DFT results

hexagonal Mo6Ge2P (space group P-62m, no. 189), lattice parameters set to V6Ge2P values by r2SCAN meta-GGA -> mean distance to the closest neighbouring atom 2.445 angstrom, mean first-shell distance at the Mo site 2.706 angstrom
CaZnO2 (space group R-3m) by rigid-ion Morse (force field) (remark: doubtful: it relaxed to a cell whose proportions differ from the given one's by over 8%) -> atomic volume 16.6 Å^3/atom